Simulation summary

Compound & Case & Method & Remark & Ground-state Bader charge of O [e] & Bader charge of O with the core hole (hole charge included) [e] \\
\hline
hydroxylated (-111) surface of monoclinic HfO$_2$ (2.3 terminal OH/nm², 2.3 bridging OH/nm², 2.3 H$_2$O/nm²) & surface O atom (bonded to Hf, and to C of the adsorbate; accepting an H bond from O; 0.2 Å above the adsorbate-free surface's top heavy atom) beside reacted hexafluorobutadiene (split into F (on Hf) and C4F5 (on O)), surface coverage 0.76 nm⁻² & r2SCAN on r2SCAN+rVV10 geometries & other products may be lower & -1.27 & -0.74 \\
hydroxylated α-cristobalite SiO$_2$(101) (single silanols, 4.9 OH/nm²) & surface O atom (bonded to Si, and to Mo of the adsorbate; 0.3 Å below the adsorbate-free surface's top heavy atom) beside the adsorbed product of the step O-MoCl4* + H2O2 → O-MoCl3(OOH)* + HCl (earlier: MoCl5 binds at O-H and loses Cl as HCl), surface coverage 0.61 nm⁻² & r2SCAN on r2SCAN+rVV10 geometries & the product may have lower forms & -1.26 & -0.79 \\